{"compound": "B-Ta2O5", "space_group": "C2/c", "system": "S on O's site, on the 4e site with 2 Ta neighbours at a mean 1.91 Å", "method": "DD-RSH-CAM", "remark": "this charge state isn't settled", "nearest-neighbor S-Ta distance (charge state -2) [Å]": 2.32, "S off-site displacement, q = -2 [Å]": 0.73}